Ca2YIrO6 (P21/c), (001) surface, ending in O over 2 Ca and, on the other side, ending in 2 O over YIr
functional: r2SCAN
average surface formation energy: 1.27 J m⁻²
mean direction-averaged surface stress (tensile positive): -0.3 N/m

Ca5Bi3O12 (P-62m), (0001) surface, ending in Ca5O6 over Bi3O6 and, on the other side, ending in Bi3O6 over Ca5O6
functional: r2SCAN
average surface formation energy: 1.10 J m⁻²
mean direction-averaged surface stress (tensile positive): 1.2 N/m

Ga3AlSb4 (P-43m), (110) surface, ending in Ga2Sb2 over GaAlSb2 and, on the other side, ending in GaAlSb2 over Ga2Sb2
functional: r2SCAN+rVV10
average surface formation energy: 0.71 J m⁻²
mean direction-averaged surface stress (tensile positive): 0.5 N/m

(100)-oriented LiSi2B surface (P4_2/nmc), Si-terminated, with LiB2 beneath and, on the other side, LiSi2-terminated, with Si beneath
functional: r2SCAN
average surface formation energy: 1.63 J m⁻²
mean direction-averaged surface stress (tensile positive): -0.1 N/m